Task: estimate the DFT (r2SCAN) result for trigonal MgAu2ZnIn (P3m1).
Answer: DOS within ~0.2 eV of E_F 0.244 states/eV per atom

Q: What does hybrid DFT (HSE06) give for W5Mo4 (I4/mmm) (-2% biaxial strain in the (100) plane)?
A: The DOS within ~0.2 eV of E_F is 0.375 states/eV per atom, the ΔE vs. the undeformed cell is 25.97 meV/atom and the average in-plane normal stress (+ tensile, − compressive) is -13.48 GPa.

Q: What does DFT-LDA give for tetragonal ScZrTe (P4/nmm)?
A: The DOS within ~0.2 eV of E_F is 0.678 states/eV per atom.

Task: estimate the DFT (r2SCAN) result for rock-salt titanium(III) nitride (Fm-3m) (under biaxial strain of -2.4% in the (111) plane).
Answer: DOS within ~0.2 eV of E_F 0.390 states/eV per atom, Fermi-surface average of v_F 7.454 10⁵ m/s, direction-averaged ω_p 8.062 eV, intraband plasma energy for polarisation parallel to the basal plane 8.167 eV, c-axis Drude plasma frequency 7.847 eV and direction-averaged ρλ 5.913 10⁻¹⁶ Ω m²
In the lab, unstrained TiN (Fm-3m) shows a plasma energy of 7 eV.

Q: What does hybrid DFT (HSE06) give for tetragonal ScZrCu2 (P4mm)?
A: The DOS within ~0.2 eV of E_F is 0.740 states/eV per atom, the Fermi-surface average of v_F is 3.308 10⁵ m/s, the Hill shear modulus is 41.76 GPa, the Young's modulus E in the Hill approximation is 109.5 GPa, the C11 is 142.7 GPa and the C12 is 65.78 GPa.

Q: What does hybrid DFT (HSE06) give for tetragonal SrPb2SnO (P4/mmm) (fixed Ba2SrSnO cell) (remark: doubtful)?
A: The DOS within ~0.2 eV of E_F is 0.223 states/eV per atom.

Q: What does DFT (PBEsol) give for orthorhombic La2ZnCu (Amm2)?
A: The DOS within ~0.2 eV of E_F is 1.127 states/eV per atom, the Fermi-surface average of v_F is 2.394 10⁵ m/s, the Hill shear modulus is 10.17 GPa, the Young's modulus E in the Hill approximation is 28.24 GPa, the direction-averaged ω_p is 3.442 eV and the direction-averaged ρλ is 14.29 10⁻¹⁶ Ω m².

Q: What does hybrid DFT (HSE06) give for rhombohedral Cu2InSnSb2 (R3m)?
A: The DOS within ~0.2 eV of E_F is 0.273 states/eV per atom.

Q: What does DFT-LDA give for trigonal Nb2Ru (P-3m1) (at 2 GPa)?
A: The DOS within ~0.2 eV of E_F is 0.495 states/eV per atom.

Task: estimate the HISS result for YAu2Zn3 (P6/mmm) (on the lattice of YNi2Zn3).
Answer: DOS within ~0.2 eV of E_F 0.304 states/eV per atom

Task: estimate the TM result for tetragonal Mg2Y2CuAu3 (I4mm).
Answer: DOS within ~0.2 eV of E_F 0.533 states/eV per atom

Q: What does BLYP give for Pd5SiP (P4/mmm)?
A: The DOS within ~0.2 eV of E_F is 0.493 states/eV per atom.

Task: estimate the hybrid DFT (HSE06) result for rhombohedral Ga3B2NSb4 (R3m).
Answer: DOS within ~0.2 eV of E_F 0.104 states/eV per atom

Task: estimate the DFT (PBEsol) result for rhombohedral Ta2NbMo3 (R-3m).
Answer: DOS within ~0.2 eV of E_F 0.745 states/eV per atom, Hill shear modulus 71.54 GPa, Young's modulus E in the Hill approximation 194.8 GPa, C11 342.0 GPa, C12 197.9 GPa and C13 175.0 GPa

Task: estimate the HSEsol result for hexagonal Ir6Ge2Si (P-6).
Answer: DOS within ~0.2 eV of E_F 0.528 states/eV per atom

Q: What does DFT-LDA give for tetragonal ZrCuAg (P4/nmm) (fixed ZrPdAg cell)?
A: The DOS within ~0.2 eV of E_F is 0.496 states/eV per atom.